Computed values

According to r2SCAN meta-GGA, O-site Cl in α-alumina [R-3c] (in the q = +1 charge state) (remark: such values missed their lab check, which had only other elements) has an Al 2p ΔBE (initial state, defective minus perfect crystal, 2-atom average at 2.1 Å from the defect center) of 0.54 eV and an Al 2p ΔBE (initial state, defective minus perfect crystal, 2-atom average at 2.3 Å from the defect center) of 0.73 eV.